Within r²SCAN, a SnGeSeTe monolayer of the SnS structure type whose top side carries Ge and Te and whose bottom side carries Sn and Se (in a form that is relaxed from a start with the two planes slid opposite ways, and the metals close together between the chalcogens, on the polar form's lattice) (remark: not checked against measurements) is found to have an energy relative to the polar form of 38.89 meV per 4-atom cell.